DFT results

4H-SiC, pair made of Cl on the C site and a H interstitial ($\mathrm{Cl_{C}}$–$\mathrm{H_{i}}$), 4H polytype, charge +1, spin 1/2, on the quasi-cubic site of C, about C1 symmetry, nucleus: C with 4 Si at 1.86 to 1.89 Å, 4.36 Å from the atom with the most spin; HSE06 hybrid DFT; ¹³C isotropic hyperfine parameter a$_{iso}$ 44.2 MHz; b(¹³C) (where A∥ = a + 2b) 1.03 MHz; atomic spin population (Voronoi partitioning) 0.016 electrons; s-orbital spin population in the atom's PAW sphere 0.006 electrons; p contribution to the site's PAW-sphere spin magnetisation 0.005 electrons
diamond (C), pair made of a native C interstitial and a native C interstitial ($\mathrm{C_{i}}$–$\mathrm{C_{i}}$), charge +1, spin 1/2, about C2h symmetry, nucleus: C with 4 C at 1.41 to 1.60 Å, 1.98 Å from the atom with the most spin, mean of 2 alike; DD-PBE0 on HSE06 geometries; ¹³C isotropic hyperfine parameter a$_{iso}$ 32.8 MHz; b(¹³C) (where A∥ = a + 2b) 2.75 MHz; atomic spin population (Voronoi partitioning) 0.021 electrons
Si, pair made of a substitutional Au atom and a substitutional C atom ($\mathrm{Au_{Si}}$–$\mathrm{C_{Si}}$), charge -1, spin 1, about C3v symmetry, nucleus: C with 3 Si at 1.92 Å and 1 Au at 2.26 Å, part of the defect, 2.26 Å from the atom with the most spin; PBEsol on HSE06 geometries; ¹³C isotropic hyperfine parameter a$_{iso}$ -2.58 MHz; b(¹³C) (where A∥ = a + 2b) -0.98 MHz; atomic spin population (Voronoi partitioning) 0.032 electrons
quartz (SiO$_2$) [P3$_2$21], C interstitial ($\mathrm{C_{i}}$), charge -1, spin 1/2, about C1 symmetry, nucleus: C with 1 O at 1.33 Å and 2 Si at 1.81 Å, part of the defect and with the most spin; r2SCAN on HSE06 geometries (remark: in a test radical the isotropic part was over 25% off the all-electron value); ¹³C isotropic hyperfine parameter a$_{iso}$ 80.6 MHz; b(¹³C) (where A∥ = a + 2b) 58.5 MHz
sapphire (Al$_2$O$_3$), pair made of C on the Al site and an Al vacancy ($\mathrm{C_{Al}}$–$\mathrm{V_{Al}}$), charge +2, spin 2, about C1 symmetry, nucleus: C with 3 O at 1.28 to 1.29 Å, part of the defect, 6.49 Å from the atom with the most spin; DD-PBE0 on HSE06 geometries (remark: the ground state is unsure); ¹³C isotropic hyperfine parameter a$_{iso}$ 0.02 MHz; b(¹³C) (where A∥ = a + 2b) 0.24 MHz; atomic spin population (Voronoi partitioning) 0.000 electrons
β-Si$_3$N$_4$, C on the Si site ($\mathrm{C_{Si}}$), charge +1, spin 1/2, about Cs symmetry, nucleus: C with 3 N at 1.37 to 1.40 Å, part of the defect, 2.51 Å from the atom with the most spin; PBEsol on HSE06 geometries; ¹³C isotropic hyperfine parameter a$_{iso}$ 0.14 MHz; b(¹³C) (where A∥ = a + 2b) 0.62 MHz; atomic spin population (Voronoi partitioning) -0.002 electrons
monoclinic ordered Hf$_{0.5}$Zr$_{0.5}$O$_2$ [Pc], C on the O site ($\mathrm{C_{O}}$), polar orthorhombic phase, Hf and Zr in alternate (001) planes, charge +3, spin 1/2, on the O site with 2 Hf and 2 Zr at a mean 2.19 Å, about C1 symmetry, nucleus: C with 2 O at 1.38 to 1.39 Å, 1 Hf at 2.26 Å and 2 Zr at 2.32 to 2.74 Å, part of the defect and with the most spin; r2SCAN on HSE06 geometries (remark: in a test radical the isotropic part was over 25% off the all-electron value); ¹³C isotropic hyperfine parameter a$_{iso}$ 125 MHz; b(¹³C) (where A∥ = a + 2b) 65.7 MHz